Computed values

3C-SiC (F-43m), O on C's site, charge +2; HSE06 (partly with r²SCAN force constants) + T-matrix (remark: not checked against measurements; the defect's scattering is probably a little low; a weak resonance can come from the cell's size); resonance frequency for phonon scattering 6.1 THz